DFT results

At the DFT-r2SCAN level, the neutral point defect Va(As) (site 3 of 6) in In₇As₆Sb [P1] (28-atom supercell) shows an average displacement of first-nearest-neighbor atoms away from the defect site of -0.206 Å and a maximum displacement of a host atom from its unrelaxed position of 0.686 Å. According to BLYP, a (1 0 0)-oriented surface of cesium strontium chloride (CsSrCl₃) [P4/mbm] (11.6 Å slab) has an ionization potential of 6.07 eV. According to mTASK, a free-standing 2D crystal of Ga₄TeSeS₂ [Pm] (3 monolayers) (remark: doubtful) has an ionization potential of 4.78 eV. According to SOGGA, the neutral point defect Va(Ti) in Al₃FeTi₂ [P6₃/mmc] (36-atom supercell) has a net spin magnetic moment per cell of 0.005 μ_B and a largest atomic spin magnetic moment of 0.004 μ_B. According to DFT-HSE06, the neutral point defect Inᵢ in AlGa₂InS₆ [C2/c] (40-atom supercell) has a calculated largest Eg near the Fermi energy of 1.290 eV and a calculated energy separation between the highest filled and lowest empty states of 0.000 eV. According to DFT-HSE06, the (100) surface of CoPt8 [I4/mmm] (16.5 Å film) (remark: doubtful) has a work function Φ of 5.08 eV. According to TM, Mo substituting for Ta in 2H-TaS2 [P63/mmc] (1 in 8) (remark: doubtful: it includes the strain energy of another functional's geometry) has a substitution energy E_sub of 0.59 eV. According to DFT-r2SCAN, the neutral point defect Laᵢ in Sn₂La₉Mg [P4/mmm] (24-atom cell, chemical potentials of the pure elements) has a formation energy of 1.64 eV. According to SevenNet-l3i5 (machine-learned potential), magnesium hafnate (MgHfO₃) [R3̄] has a B0 of 143 GPa. At the MACE-MPA-0 (machine-learned potential) level, Hf3TiS8 [R-3m] shows a heat of formation of -1.49 eV atom⁻¹. According to DFT-r2SCAN, B2 YZn [Pm-3m] has a calculated band gap of 0.00 eV. Experimentally, it has a band gap of 0 eV (a metal, no gap). At the DFT-HSE06 level, the (100) surface of Rb2MgClBr3 [Immm] (12.5 Å film) shows a calculated direct band gap of 4.952 eV. At the PBEsol+DMFT level, CoMoNb₂ [Fm3̄m] shows a calculated band gap of 0.00 eV. According to DFT-r2SCAN, a thin (100)-oriented layer of Cu₂AgMg (~10 Å thick ({110} of the parent tetragonal lattice)) has a work function Φ of 3.94 eV. According to MS0, Au substituting for Pd (site 3 of 4) in Nb2PtPd9 [P4/mmm] (1 in 18) (remark: doubtful: it includes the strain energy of another functional's geometry) has a substitution energy E_sub of 0.63 eV. According to DFT-HSE06, a neutral N interstitial in Ba2MgAu4Si3 [P-4m2] (40-atom cell) has a DOS within ~0.4 eV of EF of 0.302 states/eV per atom. At the HISS level, CsRbK2Pt2Te4 [C2] shows a calculated band gap of 1.97 eV. According to DFT-r2SCAN, the neutral point defect Va(Ba) in V₂TiBaO₈ [C2/m] (48-atom cell, chemical potentials of the pure elements) has a formation energy of 11.82 eV. At the DFT-PBEsol level, a (0 1 0)-oriented surface of Pd₃Co₃Fe [Imm2] (7.1 Å slab) shows a work function Φ of 4.77 eV. At the DFT-HSE06 level, a (1 0 0)-oriented surface of La₂Sb [P4/nmm] (9.2 Å slab) shows a DOS within ~0.2 eV of EF of 0.923 states/eV per atom. At the DFT (LDA) level, Rh substituting for Al in NiAl2O4 [I41/amd] (1 in 8) shows a DOS within ~0.4 eV of EF of 0.458 states/eV per atom, a spin polarization P close to the Fermi level of -93.19 %, a net spin magnetic moment per cell of 7.998 μ_B and a largest atomic spin magnetic moment of 1.524 μ_B. According to DFT-HSE06, the neutral point defect Va(Cu) (next to 9 Al and 3 Mo) in Al₈Cu₂MoNb [P312] (36-atom supercell) has a DOS within ~0.4 eV of EF of 0.403 states/eV per atom. At the DFT (LDA) level, a free-standing 2D crystal of SnZrS₄ [Cm] (4 monolayers) shows an ionization potential of 6.69 eV. At the BEEF-vdW level, the neutral point defect Ru(Ir) in Al₃Cu₂Ir₂Ru₃ [P1̄] (30-atom cell, chemical potentials of the pure elements) (remark: doubtful: it includes the strain energy of another functional's geometry) shows a formation energy of 0.58 eV.